First-principles data

PrAl2Si2 [P-3m1, No. 164] by DFT (PBEsol) => V/N 21 Å³/atom
ZrSn24Ge7O40 [P1, No. 1] by r2SCANh => V/N 17 Å³/atom